Computed values

Q: What does LDA give for Ca2N in R-3m, rhombohedral?
A: The electronic density of states near the Fermi level (within about 0.2 eV) is 0.306 states/eV per atom and the average Fermi velocity is 4.554 10⁵ m/s.

Q: What does PBE+D3(BJ) give for a neutral vacancy on the S sublattice (V_S) in rock-salt MgS in Fm-3m, cubic (calculated in a cell of 32 atoms)?
A: The theoretical largest energy gap near the Fermi level is 1.354 eV and the theoretical HOMO-LUMO gap is 1.354 eV.